Calculated properties

HSE06+D3 run on Sb2SnTe3Se2 (space group P1, triclinic) finished: mixing energy relative to Sb2SnSe5 and Sb2SnTe5 in the P1 structure = -6.736 meV per atom